Formula, Symmetry, Functional, DOS(E_F) [per eV per atom]
Ti-Mn-Ga compound Ti2MnGa2, P4/mbm, DFT-r2SCAN, 0.80
Ba-Au-Sn compound BaAu2Sn2, I4/mmm, DFT-r2SCAN, 0.38
Mg2Rh3Sb2, R3m, DFT-r2SCAN, 0.19
chromium rhodium sulfide CrRh2S4, P4122, DFT-r2SCAN, 0.47